| Formula | Symmetry | System | Functional | Remark | Result |
|---|---|---|---|---|---|
| CaCu<sub>2</sub>O<sub>3</sub> (calcium copper oxide) | Pmmn | lithium incorporated on the calcium sublattice, site fraction 1/8 | SOGGA | - | density of electronic states g(E) within roughly 0.4 eV on either side of the Fermi level 0.266 states/eV per atom |
| Ti<sub>12</sub>SnPb<sub>3</sub> intermetallic | Imm2 | - | PET-MAD-S 1.6 (machine-learned potential) | - | ΔE<sub>f</sub> -0.17 eV per atom |
| TiVCl<sub>6</sub> (titanium vanadium chloride) | C2/m | cadmium incorporated on the vanadium sublattice, site fraction 1/4 | rVV10 | doubtful | theoretical largest spacing between adjacent energy levels near the Fermi level 0.369 eV |
| MnTiF6 | Fm-3m | - | r2SCAN | - | largest atomic spin magnetic moment 4.404 μ_B |
| Ba2NH | R3m | neutral H interstitial, 28-atom cell | DD-PBE0 | doubtful | net spin magnetisation per cell 0.250 μ_B; largest atomic spin magnetic moment 0.006 μ_B |
| ZrTaW<sub>14</sub> intermetallic | Cmmm | - | PBEsol | - | density of electronic states g(E) within roughly 0.4 eV on either side of the Fermi level 0.418 states/eV per atom |
| CsPbAs (cesium lead arsenide) | R3m | (010) facet, 6.5 Å thick | r2SCAN | - | ionization potential (IP) 3.12 eV |
| CuZnCr<sub>4</sub>S<sub>8</sub> (copper zinc chromium sulfide) | I-4m2 | neutral copper interstitial, cell size N<sub>atoms</sub> = 28 | HISS | - | net spin magnetisation per cell 23.03 μ_B; largest atomic spin magnetic moment 2.976 μ_B |
| Nb<sub>3</sub>Mn<sub>7</sub>FeIn intermetallic | P3m1 | scandium incorporated on the niobium sublattice (next to 3 In, 12 Mn and 1 Nb), site fraction 1/9 | PET-OMAD-S (machine-learned potential) | - | substitution energy -0.09 eV |
| Rh2AgSn2 | P4/mbm | - | HSE06 | - | density of electronic states g(E) within roughly 0.2 eV on either side of the Fermi level 0.225 states/eV per atom |
| CdSn2S3 | Imm2 | - | mBEEF | - | theoretical bandgap energy 0.32 eV |
| PoTi | P6<sub>3</sub>/mmc | - | N12 | - | density of electronic states g(E) within roughly 0.2 eV on either side of the Fermi level 0.834 states/eV per atom; average Fermi velocity 1.937 10⁵ m/s |